First-principles data

Task: estimate the MS-B86bl result for Ag2TiSe3 in Imm2 (remark: doubtful).
Answer: electron effective mass m* 1.28 mₑ

Task: estimate the HSE06 hybrid DFT result for InAl4Sb4P in Cm.
Answer: heat of formation -0.3 eV per atom